Computed values

Q: What does DFT-r2SCAN give for rhombohedral PbNaI3 (space group #161)?
A: The electronic permittivity by r2SCAN is 4.89.